| Formula | Symmetry | Functional | ρ [g/cc] | Energy above the convex hull of competing phases [meV/atom] | E_coh [eV/atom] |
|---|---|---|---|---|---|
| CuH2MnO4 | #6 | r2SCAN+rVV10 | 4.85 | -10 | 4.34 |